{"formula": "thermal ALD of CuAl2 on Al/Cu-terminated θ-CuAl2(101) from Cu(dmap)2, then Al(CH3)3, then H2", "case": "doses: 10 Pa for 2 s then 100 Pa for 10 s then 100 Pa for 10 s, with 5 s purges, dmap: 1-dimethylamino-2-propoxide", "xc": "a mean-field microkinetic model on optB88-vdW//rev-vdW-DF2 (worse than guessing on published processes)", "remark": "this model missed its lab check; the precursor already loosens a ligand as it lands; the model has no sink for the precursor's carbon, so any that stays limits growth; saturation is unsure, as dense layers rebuild the surface; self-limited growth, off the film's composition, with solid Al2O3 favoured", "net growth per cycle of aluminum at a deposition temperature of 300 °C [atoms/nm²]": 0.13, "net growth per cycle of copper at a deposition temperature of 300 °C [atoms/nm²]": 0.81}